Computed values

Calculations on the (110) surface of Sc₈FeCu₂ [C2/m] (film 13.4 angstroms in thickness) with DFT-r2SCAN yield a ⟨dNN⟩ of 2.570 Å, a film thickness t from the outermost nuclear positions of 12.86 Å and a closest atom–atom distance of 2.413 Å.